Simulation summary

formula	space group	theory	remark	magnetic moment [μB per atom]
MnIr3	P4/mmm	HSE06	not the ground state	0.00